DFT results

According to DFT-LDA, K2RbTlCd2Si2S8 in P222, orthorhombic (remark: doubtful: it includes the strain energy of another functional's geometry) has an energy of mixing from KTlCdSiS4 and KRbCdSiS4 in the I222 structure of 1.277 meV/atom.